Q: What does the study of adsorption in HSE06 (starting from r2SCAN's structures) give for LiNi$_3$AlO$_5$(151) in C2/m?
A: The HSE06 ΔE$_{ads}$(H) is 0.85 eV.